| formula | case | theory | remark | length of the N-O bond being cleaved [angstrom] | N-O Mayer bond order (breaking bond) | r(W–O) for the bond being formed [angstrom] | forming-bond W-O Mayer BO |
|---|---|---|---|---|---|---|---|
| transition state of the gas-phase oxygen transfer WCp2 + N2O → WOCp2 + N2 | singlet-state reaction | ωB97X-D3(BJ) | spin-contaminated | 1.19 | 1.54 | 2.76 | 0.09 |